Calculated properties

AcNiOsO6 (space group P312) was studied in r²SCAN+U, where its mean Ni Bader volume equals 8.5 Å³, its mean Ac Bader volume equals 22.6 Å³, its mean Os Bader volume equals 9.5 Å³ and its mean O Bader volume equals 13.9 Å³.

CaCuSbSe3 (space group P21/m) was studied in DFT (r2SCAN), where its E_hull equals 84 meV atom⁻¹, its cohesive energy equals 3.54 eV/atom, its calculated density equals 5.26 g/cm^3 and its formation energy with SOC equals -0.851 eV/atom.